Calculated properties

GeIn₂Se (I4̄2d), (110) facet, In-terminated, with GeSe beneath
functional: r2SCAN+rVV10
computed electronic band gap of the surface: 0.22 eV

Ga-1212 (Cu₂GaO₇Sr₂Y), (310) facet, Cu-terminated, with SrO₂ beneath, from the bulk band edges
functional: r2SCAN meta-GGA
VBM depth below vacuum: 4.94 eV